We ran r2SCAN with HSE06 band edges on Pd on Ti's site in rhombohedral BaTiO3 (R3m) (remark: less sure for a partly filled d or f shell; the host's gap is unsure) and found that its (1+/0) donor level above the valence band is 0.69 eV and its (1+/0) donor level below the conduction band is 3.27 eV.
We ran r2SCAN with HSE06 band edges on Ir substituting for Al in Al₇GaN₈ (Cm) (chemically ordered alloy, 4b site, 4 N neighbors, mean bond length 1.89 Å) (remark: spin-orbit coupling matters here, and is left out; less sure for a partly filled d or f shell; the host's gap may be too narrow) and found that its (2+/1+) double donor level above the valence band is 1.61 eV, its (2+/1+) double donor level below the conduction band is 3.62 eV, its (1+/0) donor level above the valence band is 2.34 eV, its (1+/0) donor level below the conduction band is 2.89 eV, its (0/1−) acceptor level above the valence band is 3.29 eV and its (0/1−) acceptor level below the conduction band is 1.94 eV.
We ran G0W0 from r2SCAN + r2SCAN relaxation energies on Bi substituting for Al in zinc-blende AlP (remark: spin-orbit coupling matters here, and is left out; not converged with the cell's size; not checked against measurements) and found that its (2+/1+) double donor level above the valence band is 0.81 eV and its (1+/0) donor level above the valence band is 1.50 eV.
We ran HSE on a complex of Ta substituting for Hf and C substituting for O in ZrHfO₄ (Pc) (chemically ordered alloy, most stable configuration at every charge state) (remark: its two charges lie on unlike sites or axes; not checked against measurements) and found that its (3+/1−) transition level above the valence band is 2.86 eV, its pressure coefficient of the energy separation from the VBM up to the (+3/-1) level is -3 meV/GPa and its pressure dependence of the (+3/-1) level depth below EC, d(EC − ET)/dP is 14 meV/GPa.
When Sn on Ga's site next to a vacancy of Ga in wurtzite GaN (P63mc) (in its lowest form at each charge) is calculated with DD-r2SCAN (remark: not checked against measurements), the (0/1−) acceptor level above the valence band is 1.86 eV, the pressure coefficient of the energy separation from the VBM up to the (0/-1) level is -1 meV/GPa and the pressure dependence of the (0/-1) level depth below EC, d(EC − ET)/dP is 39 meV/GPa.
We ran r2SCAN with HSE06 band edges on the Pd interstitial in WO₃ (P2₁/c) (remark: a lower state may be missing; less sure for a partly filled d or f shell; a charge may not be stable; the host's gap is unsure) and found that its (4+/3+) transition level above the valence band is 1.73 eV, its (4+/3+) transition level below the conduction band is 1.38 eV, its (3+/2+) triple donor level above the valence band is 1.92 eV and its (3+/2+) triple donor level below the conduction band is 1.19 eV.
We ran r2SCAN+rVV10 with HSE06 band edges on the Mn interstitial in GeAsSe (Pnna) (remark: a lower state may be missing; less sure for a partly filled d or f shell; a charge may not be stable) and found that its (2+/1+) double donor level above the valence band is 1.53 eV, its (2+/1+) double donor level below the conduction band is 0.74 eV, its (1+/0) donor level above the valence band is 1.53 eV, its (1+/0) donor level below the conduction band is 0.74 eV, its (0/1−) acceptor level above the valence band is 2.01 eV and its (0/1−) acceptor level below the conduction band is 0.26 eV.
When I substituting for Sb in Al₄Sb₃As (P4̄3m) (chemically ordered alloy) is calculated with DD-RSH-CAM (remark: spin-orbit coupling matters here, and is left out), the (2+/0) transition level above the valence band is 1.19 eV and the (2+/0) transition level below the conduction band is 0.29 eV.
We ran r2SCAN+rVV10+SOC on the Nb adatom defect in free-standing monolayer WSe₂ (2H phase) (remark: the same atoms are lower as another defect; such values missed their lab check) and found that its (0/1−) acceptor level above the valence band is 1.39 eV, its (0/1−) acceptor level below the conduction band is 0.02 eV and its absolute (0/-1) transition level (vacuum level = 0) is -3.70 eV.
We ran HSE on Ir substituting for Al in AlN (total magnetic moment 2 μB for q = -2 and 1 μB for q = -3, metastable configuration at q = -3) and found that its (2−/3−) triple acceptor level above the valence band is 5.11 eV and its (2−/3−) triple acceptor level below the conduction band is 0.49 eV.
We ran r2SCAN with HSE06 band edges on Se substituting for O in SnZn₂O₄ (P4₁22) (8d site, nearest neighbors 3 Zn + 1 Sn, mean bond length 2.04 Å) (remark: an unsure finite-size correction; the host's gap may be too narrow) and found that its (4+/2+) transition level above the valence band is 0.72 eV and its (4+/2+) transition level below the conduction band is 2.55 eV.
We ran DD-r2SCAN on a complex of a P-site vacancy and C substituting for P in InP (lowest-energy configuration for each charge state) and found that its (2+/0) transition level above the valence band is 0.41 eV, its pressure coefficient of the energy separation from the VBM up to the (+2/0) level is -103 meV/GPa and its pressure dependence of the (+2/0) level depth below EC, d(EC − ET)/dP is 191 meV/GPa.
We ran DD-RSH-CAM on Nb on Y's site in YAG (Y3Al5O12) (Ia-3d) (remark: less sure for a partly filled d or f shell; the host's gap may be too wide) and found that its (2+/1+) double donor level above the valence band is 3.56 eV, its (2+/1+) double donor level below the conduction band is 4.52 eV, its (1+/0) donor level above the valence band is 5.12 eV and its (1+/0) donor level below the conduction band is 2.96 eV.
We ran DD-r2SCAN on Ta substituting for Ga in GaP (μ_tot(q = 0) = 2 μB, μ_tot(q = -1) = 1 μB) (remark: the spin is unsure) and found that its (0/1−) acceptor level above the valence band is 2.22 eV and its (0/1−) acceptor level below the conduction band is 0.13 eV.
We ran r²SCAN on a complex of a Ga-site vacancy and Si substituting for As in GaAs (lowest-energy configuration for each charge state) (remark: the pair may not be bound) and found that its (2−/3−) triple acceptor level above the valence band is 0.90 eV, its pressure coefficient of the energy separation from the VBM up to the (-2/-3) level is 10 meV/GPa and its pressure dependence of the (-2/-3) level depth below EC, d(EC − ET)/dP is 101 meV/GPa.
We ran HSE on Sb substituting for Se in Zn₇MgSe₈ (F4̄3m) (ordered-alloy host, Wyckoff position 16e, coordinated by 4 Zn atoms (mean bond length 2.47 Å)) (remark: the host's gap may be too narrow; not checked against measurements) and found that its (1+/0) donor level above the valence band is 0.41 eV, its (1+/0) donor level below the conduction band is 2.09 eV, its (0/1−) acceptor level above the valence band is 1.11 eV and its (0/1−) acceptor level below the conduction band is 1.39 eV.
We ran dielectric-dependent range-separated hybrid r2SCAN on vanadium on Mo's site beside O on Te's site in free-standing monolayer 2H-MoTe2 (remark: the defect holds the carrier little better than the perfect sheet does; such values missed their lab check) and found that its (1−/2−) double acceptor level above the valence band is 2.10 eV, its (1−/2−) double acceptor level below the conduction band is -0.19 eV and its absolute (-1/-2) transition level (vacuum level = 0) is -3.30 eV.
When a complex of a substitutional S impurity and a substitutional Al impurity in Si (lowest-energy configuration for each charge state) is calculated with DD-r2SCAN, the (1+/0) donor level above the valence band is 0.79 eV, the pressure coefficient of the energy separation from the VBM up to the (+1/0) level is 10 meV/GPa and the pressure dependence of the (+1/0) level depth below EC, d(EC − ET)/dP is -27 meV/GPa.
We ran DD-RSH-CAM on Be substituting for Ga in alpha-Ga₂O₃ (remark: a charge may not be stable; the host's gap may be too wide; this method missed its lab check) and found that its (2+/1+) double donor level above the valence band is 1.85 eV, its (2+/1+) double donor level below the conduction band is 4.04 eV, its (1+/0) donor level above the valence band is 2.10 eV, its (1+/0) donor level below the conduction band is 3.80 eV, its (0/1−) acceptor level above the valence band is 2.18 eV and its (0/1−) acceptor level below the conduction band is 3.72 eV.
We ran HSE on Re substituting for Y in Al₃YN₄ (Cm) (chemically ordered alloy) (remark: spin-orbit coupling matters here, and is left out; less sure for a partly filled d or f shell; a charge may not be stable; the host's gap may be too narrow) and found that its (0/2−) transition level above the valence band is 3.47 eV and its (0/2−) transition level below the conduction band is 0.26 eV.
When Au substituting for La in rhombohedral perovskite AlLaO₃ is calculated with DD-RSH-CAM (remark: spin-orbit coupling matters here, and is left out; less sure for a partly filled d or f shell; r2SCAN misplaces the host's 4f levels; a lower state may be missing; the host's gap may be too wide), the (1+/0) donor level above the valence band is 1.28 eV, the (1+/0) donor level below the conduction band is 5.14 eV, the (0/2−) transition level above the valence band is 2.22 eV and the (0/2−) transition level below the conduction band is 4.20 eV.
When interstitial F in Mg3CdTe4 (P-43m) (an ordered alloy) is calculated with HSE (remark: a lower state may be missing; spin-orbit coupling matters here, and is left out; the host's gap may be too narrow; this method missed its lab check), the (1+/1−) transition level above the valence band is 0.53 eV and the (1+/1−) transition level below the conduction band is 2.23 eV.
When S substituting for N in Si₂CN₄ (Aea2) (site 8b, first coordination shell 1 × C, average site–C distance 1.21 Å) is calculated with HSE (remark: the carriers may be the host's own; a charge may not be stable; the host's gap may be too narrow; this method missed its lab check), the (1−/2−) double acceptor level above the valence band is 4.96 eV and the (1−/2−) double acceptor level below the conduction band is 0.82 eV.
When interstitial Zn in α-TeO2 (P41212) is calculated with DD-RSH-CAM (remark: a lower state may be missing; the host's gap may be too wide; this method missed its lab check), the (0/2−) transition level above the valence band is 3.43 eV and the (0/2−) transition level below the conduction band is 1.54 eV.
When Be on Si's site next to Ga on Si's site in 4H-SiC (P63mc) (in its lowest form at each charge) is calculated with HSEsol (remark: the spin is unsure; the pair may not be bound; not checked against measurements), the (1−/2−) double acceptor level above the valence band is 1.00 eV, the pressure coefficient of the energy separation from the VBM up to the (-1/-2) level is 4 meV/GPa and the pressure dependence of the (-1/-2) level depth below EC, d(EC − ET)/dP is -1 meV/GPa.
We ran r2SCAN+rVV10 with HSE06 band edges + a hydrogenic model with r2SCAN's band mass on Gd substituting for Pb in galena (PbS) (Fm3̄m) (remark: spin-orbit coupling matters here, and is left out; this method missed its lab check; 4f levels left out) and found that its (1+/0) donor level above the valence band is 0.80 eV and its (1+/0) donor level below the conduction band is 0.00 eV.
We ran HSE on Au substituting for Hf in zircon-type HfSiO₄ (remark: spin-orbit coupling matters here, and is left out; less sure for a partly filled d or f shell; the host's gap may be too narrow) and found that its (0/1−) acceptor level above the valence band is 1.62 eV, its (0/1−) acceptor level below the conduction band is 5.62 eV, its (1−/2−) double acceptor level above the valence band is 2.80 eV, its (1−/2−) double acceptor level below the conduction band is 4.45 eV, its (2−/3−) triple acceptor level above the valence band is 4.89 eV and its (2−/3−) triple acceptor level below the conduction band is 2.36 eV.
When interstitial Fe in a-SiCN:H with 39 at.% H (mean over the most stable site of each cell) is calculated with HSE06 on r2SCAN geometries (remark: not checked against measurements; the glass is a bond-switching model; charge or spin leaves the guest in some cells; an electronic state is unsure; this method may prefer other sites; inside a band), the (3+/2+) triple donor level above the valence band is -1.07 eV.
When Cu substituting for Sn in rutile SnO₂ (P4₂/mnm) (μ_tot(q = -1) = 2 μB, μ_tot(q = -2) = 1 μB) is calculated with DD-r2SCAN, the (1−/2−) double acceptor level above the valence band is 2.91 eV and the (1−/2−) double acceptor level below the conduction band is 1.08 eV.
When As substituting for O in monoclinic ZrO₂ (3-coordinate O site, mean O–Zr bond length 2.09 Å, spin-only moments 0 μB (charge +3) and 1 μB (charge +2), charge +3 in a higher-lying local minimum) is calculated with HSE (remark: it has rearranged away from the named sites; one charge is never the lowest (negative U)), the (3+/2+) triple donor level above the valence band is 2.92 eV and the (3+/2+) triple donor level below the conduction band is 2.37 eV.
When interstitial Ta in cubic La2O3 (Ia-3) is calculated with HSE (remark: a lower state may be missing; spin-orbit coupling matters here, and is left out; less sure for a partly filled d or f shell; r2SCAN misplaces the host's 4f levels; a charge may not be stable; the host's gap may be too narrow; this method missed its lab check), the (4+/3+) transition level above the valence band is 3.43 eV, the (4+/3+) transition level below the conduction band is 1.51 eV, the (3+/2+) triple donor level above the valence band is 3.46 eV, the (3+/2+) triple donor level below the conduction band is 1.48 eV, the (2+/1+) double donor level above the valence band is 4.19 eV and the (2+/1+) double donor level below the conduction band is 0.76 eV.
When freestanding monolayer h-BN with Zr substituted at the B site is calculated with r2SCAN+rVV10 (remark: the electrons may not be bound; such values missed their lab check), the (0/1−) acceptor level above the valence band is 4.83 eV and the absolute (0/-1) transition level (vacuum level = 0) is -1.21 eV.